Simulation summary

Compound & Space group & System & Functional & Remark & Binding energy (positive for attraction) [eV] \\
\hline
Mo (molybdenum) & Im-3m, #229 & Ru-S pair (Ru on Mo's site and S on Mo's site), cell with 108 lattice sites, actual separation 3.27 Å, nominal site separation 3.15 Å, 4 mutual host neighbours & r²SCAN & this method missed its lab check on indium's pairs in Cu and Ag & 0.337 \\
Ru (ruthenium) & P63/mmc, #194 & Mg-O pair (Mg on Ru's site and interstitial O), supercell of 96 sites, d_pair = 1.79 Å, no host neighbors in common, CN(O–Ru) = 3 & RPBE on rescaled r²SCAN geometries & not checked against measurements & 1.017 \\